Computed values

Within DFT-PBE, Al4InN6Sc [Cm, No. 8] (+1.5% biaxial strain in the (001) plane) is found to have a volume of 12.2 Å³ per atom.